First-principles data

DFT-PBEsol predicts that Ir₂NiW (space group Cmcm) has a net magnetization of 0.00 μB/atom.